Calculated properties

Q: What does ωB97X-D3(BJ) give for gaseous S(NEtMe)2⁻ (doublet, in loosely held pieces, anion of: bis(ethylmethylamido)sulfur) (remark: the ion is at best metastable)?
A: The shortest S–N interatomic distance is 1.766 angstrom.